Simulation summary

With OFR2, we obtain for La₂Lu₃ZrGa₄ [C222] (remark: doubtful: it includes the strain energy of another functional's geometry) an alloy formation enthalpy from the I4/mmm parent compounds LaLu₂Ga₂ and LaZr₂Ga₂ of 20.36 meV/atom.